Simulation summary

PET-OMat-S (machine-learned potential) run on LuY7AsP3Te4 [C2/m], well-separated dopants (remark: doubtful: the cell, or its vacuum, may be too small for this result) finished: defect pairing energy (negative when pairing is favourable) = 0.015 eV